Computed values

HSE06+D3(BJ) run on Al4S3Se2Te in Cm (remark: doubtful: it includes the strain energy of another functional's geometry) finished: formation energy = -0.95 eV per atom